Simulation summary

With r2SCAN+rVV10, we obtain for Gd<sub>3</sub>Te<sub>2</sub>Se<sub>2</sub> (#12) a Gd spin moment magnitude (with SOC) of 7.01 μB.